With HSE, we obtain for a rhombohedral PdNiF2(11-20) slab in R-3m (d_slab = 4.3 Å) an ionization potential (IP) of 3.84 eV.
With HISS, we obtain for the (100) surface of La2TaN3O in Immm (9.9 Å film) an ionization potential (IP) of 3.64 eV.
With vdW-DF3-opt2, we obtain for a two-dimensional crystal of triclinic ScSe2 in P-1 (2 ML) an ionization potential (IP) of 6.21 eV.
Calculations on a trigonal CsNa2Bi(0001) slab in P-3m1 (d_slab = 11.4 Å) with LDA yield an ionization potential (IP) of 1.83 eV.
With HSEsol, we obtain for a (11-20)-oriented slab of SrGeF (approximately 8 Å thick, indexed in the ordered unit cell, with Sn on the outermost Ge sites) an ionization potential (IP) of 3.78 eV.
With HSE06+D3, we obtain for a two-dimensional crystal of monoclinic BiSb3Se4Te2 in Cm (3 ML) (remark: doubtful) an ionization potential (IP) of 5.64 eV.
Calculations on a monoclinic Sr2ZnGeN(010) slab in P2_1/m (d_slab = 3.8 Å) with r2SCAN+D3(BJ)-ATM yield an ionization potential (IP) of 2.36 eV.
Calculations on a (11-20)-oriented slab of HgAsP (approximately 9 Å thick, indexed in the ordered unit cell, with N on the outermost P sites) with HSE yield an ionization potential (IP) of 5.11 eV.
With HISS+SOC, we obtain for a (001) film of Sr2NF (about 13 Å thick, with Cl for the outermost F) an ionization potential (IP) of 3.90 eV.
Calculations on an orthorhombic CuBiS2(100) slab in Fdd2 (d_slab = 7.6 Å) with r²SCAN yield an ionization potential (IP) of 4.34 eV.
Calculations on the (110) surface of Cs2MnCl6 in Fm-3m (7.2 Å film) with r²SCAN yield an ionization potential (IP) of 7.11 eV.
With HSE06+D3(BJ), we obtain for a two-dimensional crystal of orthorhombic GeSbTe in Pnna (1-layer slab) an ionization potential (IP) of 5.46 eV.
With HISS+SOC, we obtain for the (110) surface of TaN in I41md (9.2 Å film) an ionization potential (IP) of 3.17 eV.
Calculations on a tetragonal Zn2OS(110) slab in I-42d (d_slab = 8.7 Å) with GGA-PBEsol yield an ionization potential (IP) of 6.00 eV.
With HSE, we obtain for a hexagonal LiSrP(11-20) slab in P-6m2 (d_slab = 10.6 Å) an ionization potential (IP) of 3.36 eV.
With HSE06+D3, we obtain for a sheet of TeSe2 in R-3m (2 layers) an ionization potential (IP) of 5.84 eV.
Calculations on a monoclinic Rb2CaZn2S4(010) slab in C2/m (d_slab = 4.0 Å) with HSE yield an ionization potential (IP) of 5.09 eV.
With HSE, we obtain for an orthorhombic K2TlCl3(001) slab in Immm (d_slab = 6.7 Å) an ionization potential (IP) of 5.52 eV.
Calculations on an orthorhombic Cs3AuGe4(001) slab in Pmmn (d_slab = 12.2 Å) with r²SCAN yield an ionization potential (IP) of 2.93 eV.
Calculations on a two-dimensional crystal of trigonal Hf3S5Te in P31m (2 ML) with r²SCAN (remark: doubtful) yield an ionization potential (IP) of 6.10 eV.
With GGA-PBEsol, we obtain for the (110) surface of half-Heusler VRuSb in F-43m (10.6 Å film) an ionization potential (IP) of 4.37 eV.
With HSE06+D3(BJ), we obtain for a sheet of ZrSn4S2Se8 in Cm (1 layer) an ionization potential (IP) of 6.46 eV.
Calculations on a trigonal KIrS2(11-20) slab in P-3m1 (d_slab = 3.7 Å) with HSE yield an ionization potential (IP) of 3.58 eV.
With GGA-PBEsol, we obtain for a rhombohedral Ga3Al2N2As3(11-20) slab in R3m (d_slab = 3.7 Å) an ionization potential (IP) of 5.56 eV.